We ran r2SCAN+rVV10 on the reaction O-[C3H9Si]* + MoCl5 → O-MoCl4* + [C3H9Si]Cl at a full inhibitor layer of (dimethylamino)trimethylsilane (bound by SiMe3(NMe2) + H* → SiC3H9* + C2H7N; 2.8 per nm²), less one molecule per cell, on a-SiO2 with a surface OH coverage of 4.1 per nm² (slab cell with a surface area of 1.45 nm²) (remark: an unconfirmed saddle; one patch of a glass that a learned potential made; the slab has a lower form) and found that its d_TS(Si–Cl), reacting atoms is 3.50 Å, its d_TS(Mo–O), reacting atoms is 2.08 Å, its d_TS(Si–O), reacting atoms is 2.91 Å and its d_TS(Mo–Cl), reacting atoms is 2.34 Å.